Benchmark for SmCo4B4 (P42/n)

Lattice constant a. Calculations give 7.009 Å with GGA-PBE. Experiment gives 7.037 Å (298 K).

Lattice constant c. Calculations give 3.798 Å with GGA-PBE. In the lab it is 3.824 Å (298 K).